DFT results

Q: What does r²SCAN give for an In atom (bonded to 6 O at 2.16 to 2.28 Å) in amorphous indium-gallium oxide (2:1 In:Ga) (melt-quench model no. 8, without defects) (remark: such values missed their lab check, which had only other elements; a learned potential made the glass; the sign means little, as η is near 1)?
A: The ¹¹⁵In nuclear quadrupole coupling constant (C_Q) is -123 MHz and the electric-field-gradient (EFG) asymmetry η is 0.94.